Calculated properties

When holes in Ag<sub>2</sub>SrSiSe<sub>4</sub> (#23) is calculated with r2SCAN + spin-orbit coupling (remark: The undoped crystal's own electrons and holes change the coefficient by 10 μV/K or more up to 10¹⁸ per cm³ at 900 K, and the second set's often at heavier doping and lower temperature too. Those values hang on the gap, and on giving electrons and holes the same relaxation time. r2SCAN usually makes a gap too narrow. HSE06 gives these bands a gap of 0.97 eV), the thermopower at 600 K for a doping level of 1e+18 cm⁻³ is 448 μV K⁻¹, the thermopower at 600 K for a doping level of 1e+19 cm⁻³ is 264 μV K⁻¹ and the thermopower at 600 K for a doping level of 1e+20 cm⁻³ is 101 μV K⁻¹.